Simulation summary

Calculations on monoclinic Ni₃Cu (C2/m) with TM yield a density of states within about 0.4 eV of the Fermi level of 1.137 states/eV per atom, a spin polarisation near the Fermi level of -59.18 % and a largest spin moment on one atom of 0.567 μB. With r²SCAN+SOC, we obtain for orthorhombic ordered Ag₂In₀.₅Ga₀.₅ (Amm2) (1 + 1 superlattice) a density of states within about 0.4 eV of the Fermi level of 0.267 states/eV per atom. With hybrid DFT (HSE06), we obtain for orthorhombic Zr₂ZnN (Cmcm) a density of states within about 0.4 eV of the Fermi level of 0.356 states/eV per atom. Calculations on hexagonal La₂NiCuAs₂ (P-6m2) with r²SCAN+rVV10 yield a density of states within about 0.4 eV of the Fermi level of 0.588 states/eV per atom. Calculations on MgCdTe2 (P-6m2) (2 + 2 superlattice) with DFT (PBEsol) yield a density of states within about 0.4 eV of the Fermi level of 0.184 states/eV per atom. Calculations on NbNi2 (Fd-3m) with DFT (PBEsol) yield a density of states within about 0.4 eV of the Fermi level of 1.422 states/eV per atom. With hybrid DFT (HSE06), we obtain for tetragonal Al₂SnBi₂ (I4/mmm) a density of states within about 0.4 eV of the Fermi level of 0.464 states/eV per atom. With DFT (PBEsol), we obtain for Co2CuPtNi2Si6 (Pc) (2 + 2 superlattice) a density of states within about 0.4 eV of the Fermi level of 0.475 states/eV per atom.